Formula & Space group & System & Method & Theoretical gap between filled and empty levels [eV] \\
\hline
tetragonal GaB₂P₃ & I4̄m2 & substitutional Ge on the P site (Ge_P) (next to 2 B), 1 in every 15 substituted & DFT-PBE & 0.000 \\